Simulation summary

crystal	space group	method	result
orthorhombic lanthanum yttrium manganese sulfide La2YMnS5	Cmc2_1	DFT (r2SCAN)	average Bader charge of La 1.83 e; average Bader charge of Y 1.93 e; average Bader charge of Mn 1.13 e; average Bader charge of S -1.35 e
Rb2TaPd3S6	Fmmm	DFT (r2SCAN)	average Bader charge of Rb 0.85 e; average Bader charge of Pd 0.26 e; average Bader charge of Ta 2.10 e; average Bader charge of S -0.76 e
monoclinic barium strontium calcium sulfide Ba3Sr2CaS6	C2/m	r²SCAN+rVV10	average Bader charge of Ba 1.44 e; average Bader charge of Sr 1.53 e; average Bader charge of Ca 1.55 e; average Bader charge of S -1.49 e
monoclinic cesium cerium actinium sulfide Cs2CeAcS4	P2/m	r²SCAN+rVV10	average Bader charge of Cs 0.79 e; average Bader charge of Ce 1.90 e; average Bader charge of Ac 2.06 e; average Bader charge of S -1.38 e
tetragonal manganese thorium nitride MnTh2N4	I4/mmm	DFT (r2SCAN)	average Bader charge of Mn 1.63 e; average Bader charge of Th 2.45 e; average Bader charge of N -1.63 e
cubic copper chromium oxide Cu6CrO8	Fm-3m	r²SCAN+U	average Bader charge of Cu 1.12 e; average Bader charge of Cr 2.04 e; average Bader charge of O -1.09 e
Ca2PdAu3Al4	P-4m2	DFT (r2SCAN)	average Bader charge of Ca 1.44 e; average Bader charge of Pd -1.53 e; average Bader charge of Au -2.63 e; average Bader charge of Al 1.63 e
cubic barium lead plutonium oxide Ba2PbPuO6	Fm-3m	r²SCAN+U	average Bader charge of Ba 1.60 e; average Bader charge of Pb 2.13 e; average Bader charge of Pu 2.41 e; average Bader charge of O -1.29 e
C15H15N5O4	P-1	r²SCAN+rVV10	average Bader charge of C 0.27 e; average Bader charge of H 0.10 e; average Bader charge of O -0.83 e; average Bader charge of N -0.44 e
trigonal Mg-Zr compound Mg2Zr7	P-31m	DFT (r2SCAN)	average Bader charge of Mg 1.24 e; average Bader charge of Zr -0.36 e
orthorhombic Y2Fe2RhIr2B4	Fmmm	DFT (r2SCAN)	average Bader charge of Y 1.75 e; average Bader charge of Fe 0.23 e; average Bader charge of Rh -0.89 e; average Bader charge of Ir -1.06 e; average Bader charge of B -0.24 e
hexagonal tantalum indium boride Ta2InB	P6_3/mmc	DFT (r2SCAN)	average Bader charge of Ta 1.18 e; average Bader charge of In -0.53 e; average Bader charge of B -1.82 e
Sc4SnBiO	Cmcm	DFT (r2SCAN)	average Bader charge of Sc 1.44 e; average Bader charge of Sn -2.27 e; average Bader charge of Bi -1.96 e; average Bader charge of O -1.52 e
orthorhombic LiLa2HO3	Immm	DFT (r2SCAN)	average Bader charge of Li 0.87 e; average Bader charge of La 2.04 e; average Bader charge of O -1.42 e; average Bader charge of H -0.68 e
monoclinic calcium cobalt niobium oxide Ca2CoNb2O8	C2/c	r²SCAN+U	average Bader charge of Ca 1.58 e; average Bader charge of Co 1.47 e; average Bader charge of Nb 2.80 e; average Bader charge of O -1.28 e
hexagonal Mg2SbN	P6_3/mmc	DFT (r2SCAN)	average Bader charge of Mg 1.67 e; average Bader charge of Sb -0.85 e; average Bader charge of N -2.49 e
triclinic lithium thorium tin chloride Li2ThSnCl8	P-1	r²SCAN+rVV10	average Bader charge of Li 0.90 e; average Bader charge of Th 2.62 e; average Bader charge of Sn 1.38 e; average Bader charge of Cl -0.73 e
Cs2MnV2O6Br2	Cmm2	r²SCAN+U	average Bader charge of Cs 0.89 e; average Bader charge of Mn 1.48 e; average Bader charge of V 2.27 e; average Bader charge of O -1.05 e; average Bader charge of Br -0.76 e
Cu4TeSe5	Pmmn	DFT (r2SCAN)	average Bader charge of Cu 0.45 e; average Bader charge of Te -0.17 e; average Bader charge of Se -0.32 e
monoclinic AsP3	Pm	r²SCAN+rVV10	average Bader charge of As 0.21 e; average Bader charge of P -0.07 e
CaLaCuTe2Se	Cmcm	r²SCAN+rVV10	average Bader charge of Ca 1.51 e; average Bader charge of La 1.72 e; average Bader charge of Cu 0.18 e; average Bader charge of Te -1.10 e; average Bader charge of Se -1.22 e
tetragonal Sr-Pd-Zn-Ga compound Sr2Pd4ZnGa3	P-4m2	DFT (r2SCAN)	average Bader charge of Sr 1.42 e; average Bader charge of Pd -0.89 e; average Bader charge of Zn 0.17 e; average Bader charge of Ga 0.18 e
tetragonal calcium magnesium indium nitride Ca2Mg2In2N	I4_1/amd	DFT (r2SCAN)	average Bader charge of Ca 1.35 e; average Bader charge of Mg 1.47 e; average Bader charge of In -1.69 e; average Bader charge of N -2.27 e
orthorhombic Sr-Rh-Sn compound Sr3RhSn2	Pnma	DFT (r2SCAN)	average Bader charge of Sr 1.32 e; average Bader charge of Rh -1.28 e; average Bader charge of Sn -1.35 e